Calculated properties

compound  space group  case  method  remark  result
chromium phosphide (CrP4)  C2/c, #15  -  r²SCAN  -  density of states within about 0.2 eV of the Fermi energy 0.133 states/eV per atom
La6CN2O3  C2/m, #12  fluorine at the oxygen position (F_{O}) (site 1 of 2), 16.7% F doping  r²SCAN  -  density of states within about 0.4 eV of the Fermi energy 0.287 states/eV per atom
MgWPd6 intermetallic  P4/mmm, #123  neutral magnesium vacancy (V_{Mg}), periodic cell with 32 atoms  r²SCAN-L  -  density of states within about 0.4 eV of the Fermi energy 0.496 states/eV per atom
SrPd2GaSn intermetallic  P4/nmm, #129  neutral tin vacancy (V_{Sn}), periodic cell with 30 atoms  MS0  -  density of states within about 0.4 eV of the Fermi energy 0.502 states/eV per atom
KTlCdSnTe4  I222, #23  (010) surface plane, slab thickness = 8.4 Å  HISS  -  ionization potential 6.27 eV
MgCu8In3 intermetallic  Cm, #8  cadmium at the indium position (Cd_{In}) (next to 12 Cu, 1 In and 3 Mg), 1/9 substitution  r²SCAN  -  density of states within about 0.4 eV of the Fermi energy 0.352 states/eV per atom
Cs3SbTe3  R3m, #160  -  WC  -  electron effective mass m* 0.49 m_e
Ti2VSi2Ge  Cmmm  (010) surface, 8.6 Å film  r²SCAN  -  mean nearest-neighbour distance 2.558 angstrom; slab thickness d between the centres of the outermost atoms 6.836 angstrom; min. internuclear distance 2.498 angstrom
V4MoAl intermetallic  P4/mmm, #123  neutral vanadium on the aluminum site, 24-atom cell, μi = μi(pure element)  r²SCAN-L  doubtful: it includes the strain energy of another functional's geometry  energy of formation 0.59 eV
Cd6Zn4Se2Te5S3  Pm, #6  -  MACE-MPA-0 (machine-learned potential)  -  atomic volume 29.3 A^3/atom
potassium rhodium phosphide (KRh2P2)  I4/mmm, #139  (101) surface plane, slab thickness = 7.4 Å  HSE06  -  calculated E_gap 0.00 eV
MgGa12 intermetallic  Im-3, #204  (001) surface plane, slab thickness = 3.9 Å  PET-OMat-S (machine-learned potential)  -  surface energy per unit area 0.53 J m-2